{"formula": "3R-NbS2", "case": "nanosheet, 4 layers", "xc": "DFT (PBEsol)", "electronic density of states near the Fermi level (within about 0.2 eV) [states/eV per atom]": 0.846}
{"formula": "(10-10)-oriented NiAs-type CrSb surface", "case": "10.3 Å film", "xc": "DFT (PBEsol)", "electronic density of states near the Fermi level (within about 0.2 eV) [states/eV per atom]": 0.528, "spin polarization near E_F [%]": 39.30, "largest local spin magnetic moment μ_spin [μB]": 2.999}